Calculated properties

crystal	space group	system	theory	remark	electron affinity [eV]	lab value
ordered Si0.5Ge0.5	Pnma	(100) facet, 9.8 Å film, hydrogen-capped	HSE06	-	3.46	-
alpha-PbO2-type GeO2	-	(100) facet, 6.6 Å film	revPBE	-	6.34	-
brizziite (NaSbO3)	-	(11-20) facet, 10.7 Å film	optB88-vdW	-	5.19	-
Mg2SnZnO4	I4mm	(110) facet, 10.9 Å film	PBE	-	2.59	-
fluorite CdF2	Fm-3m	(111) facet, 19.0 Å film	PBE	-	5.30	CdF2 (fluorite, Fm-3m): electron affinity = 4 eV (single crystal, photoemission yield)
K2Pb3C3O9F2	P63/mmc	nanosheet, 2 layers	PBE+D3(BJ)	-	1.99	-
ZrSiO4	F-43m	(110) facet, 11.7 Å film	PBEsol	-	4.33	-
3R-MoS2	R3m	nanosheet, 4 layers	PBE+D3(BJ)	doubtful	4.17	MoS2 (P63/mmc): electron affinity = 4 eV
GaN	-	film, in (10-10) orientation,, about 8 Å thick, with Sc for the outermost Ga	PBE	-	2.14	-
Cs2PdI6	I4/mmm	(100) surface, 4.4 Å film	PBEsol	-	4.82	-
ordered Bi2Se0.5Te2.5	-	neutral point defect Va_Te (site 1 of 3) in a sheet, 20-atom cell	PBEsol	doubtful	4.37	-
Ge2N2O	Imm2	(110) facet, 11.8 Å film	PBEsol+D3	-	4.97	-
ZnSe	-	film, in (10-10) orientation,, about 14 Å thick, with Te for the outermost Se	PBE	-	3.75	-
LaSi2TaO8	I-4m2	(100) facet, 6.9 Å film	PW91	-	4.04	-
TlBS3	P21/c	(010) facet, 5.9 Å film	PBEsol	-	2.68	-
Li2FCl	P3m1	(11-20) facet, 7.1 Å film	r2SCAN0+D4	-	0.80	-